crystal & space group & system & method & remark & net spin magnetic moment per cell [μ_B] & largest atomic spin magnetic moment [μ_B] \\
\hline
SnPtS2Se2 & P3m1 & P substituting for S (next to 3 Pt), 1 in 8 & PBE+D3(BJ) & doubtful: the moment doesn't fit the electron count, so bands are partly filled on this k-mesh & 0.665 & 0.092 \\